{"compound": "HfO₂ (polar orthorhombic Pca2₁) doped with Y on 6.25% of the cation sublattice and charge-balanced by vacancies on 1.56% of O sites", "system": "(001) film, εxx = εyy = +1%, single SQS cell (Hf₃₀Y₂O₆₃)", "method": "r2SCAN+rVV10", "mean Y bond length [Å]": 2.263}